crystal; symmetry; system; method; remark; computed band gap [eV]; experimental value
Mn₂SrF₆; C2/m, #12; (010) facet, 6.1 Å thick; HSE; not the ground state; 4.41; -
Nb₁₂SeS₃; Fm-3, #202; -; PBEsol+DMFT; -; 0.00; -
Tl2HgSnTe4; I-42m; -; HSE; -; 0.79; -
In₄Rh₆NbTi; I4/mmm, #139; -; HSE; -; 0.00; -
Mn₆V₅Ge; Cmmm, #65; (010) facet, 6.0 Å thick; GGA-PBEsol; doubtful; 0.00; -
Nb6Ni7; R-3m; -; HISS; -; 0.00; -
Lu2BiO2; I4/mmm; (101) surface, 7.2 Å film; r²SCAN+D3(BJ)-ATM; -; 0.00; bulk Lu2BiO2 (ThCr2Si2 type, I4/mmm): band gap = 0 eV (a metal, no gap)
Ag2CdSiSeTe3; P1; -; HSE; -; 0.94; -